Computed values

crystal; space group; system; method; atomic spin population (Voronoi partitioning) [electrons]; integrated s spin density inside the atomic PAW sphere [electrons]; p-orbital spin population in the atom's PAW sphere [electrons]; integrated d spin density inside the atomic PAW sphere [electrons]
diamond cubic Si; Fd-3m; Au on Si's site next to interstitial C, charge -2, spin 1/2, about Cs symmetry, nucleus: Si with 1 C at 1.82 Å, 3 Si at 2.34 to 2.49 Å and 1 Au at 2.52 Å, 1.82 Å from the atom with the most spin; DFT-HSE06; 0.008; -0.003; -0.011; 0.012